Simulation summary

formula  symmetry  system  theory  result
Fe2NiRu  R-3m, no. 166  lattice fixed to that of Fe2CoNi  PW91  average DOS within approximately ±0.2 eV of the Fermi level 1.342 states/eV per atom; average electron speed at the Fermi level 2.878 10⁵ m/s; spin polarization near EF 4.89 %; maximum atom-resolved spin moment 1.668 μB
Re2SSe3  -  ultrathin sheet, lattice fixed to that of W2SSe3  DFT-PBE  average DOS within approximately ±0.2 eV of the Fermi level 0.391 states/eV per atom